compound; space group; measured; theory; net spin moment [μ_B/atom]
hexagonal RuTc3; P63/mmc; -; r2SCAN; 0.0
cubic Sn2Co21B6; Fm-3m; saturation moment per atom 0.514 μB (tau (Cr23C6 type), per Co atom, extrapolated to 0 K and infinite field); PBEsol; 0.7